First-principles data

| compound | system | functional | remark | result |
|---|---|---|---|---|
| methylated amorphous SiO2 (a model of SiOCH), with 2.8 Si-CH3 and 1.4 OH per nm² | reaction O-H* + SiH2(NEt2)2 → O-SiH2(NEt2)* + HNEt2 (SiH2(NEt2)2 = bis(diethylamino)silane) at a full inhibitor layer of (dimethylamino)trimethylsilane (bound by SiMe3(NMe2) + H* → SiC3H9* + C2H7N; 0.7 per nm²), 1.45 nm² cell, gas at 10 Pa | transition-state theory on optB88-vdW//r2SCAN+rVV10 | not checked against measurements; a higher saddle may lie on the way; an unconfirmed saddle; one patch of a glass that a learned potential made; the by-product is still bonded; the slab may have a lower form; with estimated vibrations | log10 of the net rate per site in s⁻¹, ignoring competing reactions (150 °C) -3.9; log10 of the net rate per site in s⁻¹, ignoring competing reactions (250 °C) -3.8; log10 of the net rate per site in s⁻¹, ignoring competing reactions (350 °C) -3.7 |
| a-HfO2 with a surface OH coverage of 6.7 per nm² | reaction O-H* + Hf(OtBu)4 → O-Hf(OtBu)3* + tBuOH (Hf(OtBu)4 = tetrakis(tert-butoxo)hafnium) at a full inhibitor layer of trimethoxy(propyl)silane (bound by Si(nPr)(OMe)3 + H* → SiC5H13O2* + CH4O; 2.5 per nm²), 1.19 nm² slab cell, gas phase at 10 Pa | transition-state theory on r2SCAN+rVV10 | not checked against measurements; crowded by its periodic images; from a constrained structure, not a true saddle; one patch of a glass that a learned potential made; the final products' energy is unknown; with estimated vibrations | log10 of the net rate per site in s⁻¹, ignoring competing reactions (150 °C) -48.3; log10 of the net rate per site in s⁻¹, ignoring competing reactions (250 °C) -40.7; log10 of the net rate per site in s⁻¹, ignoring competing reactions (350 °C) -35.5 |
| amorphous Si3N4 surface with 4.3 NH2 nm⁻² and 4.3 NH nm⁻² | reaction Mo(CO)6 → MoC6O6(NH2)* (in which the surface's Si-N bond parts, with what it took from the surface in brackets) at a full inhibitor layer of butylamine (bound by BuNH2 → C4H11N*; 1.7 per nm²), less one molecule per cell,, 1.16 nm² slab cell, gas phase at 10 Pa | transition-state theory on ωB97M-V//r2SCAN+rVV10 | not checked against measurements; its edge-sharing tetrahedra may be unusually reactive; one patch of a glass that a learned potential made; the slab has a lower form; with estimated vibrations | log10 of the net rate per site in s⁻¹, ignoring competing reactions (150 °C) -12.6; log10 of the net rate per site in s⁻¹, ignoring competing reactions (250 °C) -10.5; log10 of the net rate per site in s⁻¹, ignoring competing reactions (350 °C) -9.2 |
| clean Ru(0001) surface | reaction Ti(NMe2)4 → Ti(NMe2)3* + NMe2* (Ti(NMe2)4 = tetrakis(dimethylamido)titanium) at a full inhibitor layer of acetylacetone (enol) (bound by Hacac → C5H7O2* + ½ H2; 2.5 per nm²), less one molecule per cell,, 1.57 nm² slab cell, gas phase at 10 Pa | transition-state theory on optB88-vdW//r2SCAN+rVV10 | not checked against measurements; a product has no bond to the surface, and might desorb; from a constrained structure, not a true saddle; the inhibitors move aside, over an unknown barrier; the product can fall back, so it assumes a further step that takes 1 s; with estimated vibrations | log10 of the net rate per site in s⁻¹, ignoring competing reactions (150 °C) -23.3; log10 of the net rate per site in s⁻¹, ignoring competing reactions (250 °C) -22.8; log10 of the net rate per site in s⁻¹, ignoring competing reactions (350 °C) -22.3 |
| clean Pt(111) surface | reaction Ru(chd)(CO)3 → C9H7O3Ru* + H* (by C-H scission; Ru(chd)(CO)3 = tricarbonyl(1,3-cyclohexadiene)ruthenium), 1.07 nm² slab cell, gas phase at 10 Pa | transition-state theory on optB88-vdW//r2SCAN+rVV10 | r2SCAN+rVV10 missed its lab check on sticking probabilities; assumes that the H is carried off; its electronic state is in doubt; other bonds change too; the adsorbed molecule has a nearly broken bond; with estimated vibrations | log10 of the net rate per site in s⁻¹, ignoring competing reactions (150 °C) 4.2; log10 of the net rate per site in s⁻¹, ignoring competing reactions (250 °C) 4.1; log10 of the net rate per site in s⁻¹, ignoring competing reactions (350 °C) 4.1; log10 of the net rate per site in s⁻¹, ignoring competing reactions (450 °C) 4.1 |
| bare Mo(110) | reaction SiMe2(NMe2)2 → SiMe2(NMe2)* + NMe2* (SiMe2(NMe2)2 = bis(dimethylamino)dimethylsilane), 1.12 nm² cell, gas at 10 Pa | transition-state theory on r2SCAN+rVV10 | this method missed its lab check on sticking probabilities; crowded by its periodic images; the product can fall back, so it assumes a further step that takes 1 s | log10 of the net rate per site in s⁻¹, ignoring competing reactions (150 °C) 4.3; log10 of the net rate per site in s⁻¹, ignoring competing reactions (250 °C) 4.3; log10 of the net rate per site in s⁻¹, ignoring competing reactions (350 °C) 3.5; log10 of the net rate per site in s⁻¹, ignoring competing reactions (450 °C) 0.9 |
| clean W(110) surface | reaction Hf(MeCp)2Me(OMe) → Hf(MeCp)2(OMe)* + Me* (Hf(MeCp)2Me(OMe) = methoxo(methyl)bis(methylcyclopentadienyl)hafnium) at a full inhibitor layer of ethanol (bound by EtOH → C2H5O* + ½ H2; 6.7 per nm²), 1.48 nm² slab cell, gas phase at 10 Pa | transition-state theory on rev-vdW-DF2//r2SCAN+rVV10 | not checked against measurements; a product has no bond to the surface, and might desorb; an unconfirmed saddle; the inhibitors move aside, over an unknown barrier; with estimated vibrations | log10 of the net rate per site in s⁻¹, ignoring competing reactions (150 °C) -30.8; log10 of the net rate per site in s⁻¹, ignoring competing reactions (250 °C) -25.9; log10 of the net rate per site in s⁻¹, ignoring competing reactions (350 °C) -22.6 |
| a-Al2O3 with a surface OH coverage of 7.2 per nm² | reaction O-H* + WCl5 → O-WCl4* + HCl at a full inhibitor layer of (dimethylamino)trimethylsilane (bound by SiMe3(NMe2) + H* → SiC3H9* + C2H7N; 2.7 per nm²), less one molecule per cell,, 1.11 nm² slab cell, gas phase at 10 Pa | transition-state theory on optB88-vdW//r2SCAN+rVV10 | not checked against measurements; an unconfirmed saddle; one patch of a glass that a learned potential made; the slab has a lower form; with estimated vibrations | log10 of the net rate per site in s⁻¹, ignoring competing reactions (250 °C) 4.1; log10 of the net rate per site in s⁻¹, ignoring competing reactions (400 °C) 4.0; log10 of the net rate per site in s⁻¹, ignoring competing reactions (550 °C) 4.0 |